Simulation summary

In₃AuPt₂Y₃ (No. 189) by GGA-PBEsol → density of electronic states g(E) within roughly 0.2 eV on either side of the Fermi level 0.534 states/eV per atom
NiCo₂W (No. 123), +2.4% uniaxial strain along [001] by BEEF-vdW (remark: doubtful: the average over energy may be far from the value at the Fermi level itself, and can even change the other way) → density of electronic states g(E) within roughly 0.2 eV on either side of the Fermi level 0.619 states/eV per atom
In₂MgSiN₄ (No. 121), +0.8% biaxial strain in the (001) plane by r²SCAN → calculated minimum vertical band gap 1.868 eV
RhIrMnV (No. 47), +1.5% biaxial strain in the (001) plane by LDA → orbital moment of the most magnetic element 0.028 μ_B, strain energy per atom 7.854 meV atom⁻¹, average in-plane normal stress (+ tensile, − compressive) 6.348 GPa
ULi₂O₃ (No. 12) by r²SCAN (remark: doubtful) → density of electronic states g(E) within roughly 0.4 eV on either side of the Fermi level 0.298 states/eV per atom, spin polarization ratio near the Fermi energy 99.99 %
Mg₆W (No. 225) by r²SCAN → νH 0.284, polycrystalline longitudinal sound velocity 5.160 km s⁻¹, shear sound speed (polycrystalline) 2.833 km s⁻¹, Debye temperature (elastic) 337.0 K
Ni₇Co (No. 187) by PET-OMat-S (machine-learned potential) → compression modulus 197 GPa
NbTa₂TiO₈ (No. 21) by SOGGA → mean atomic volume 11.5 A^3/atom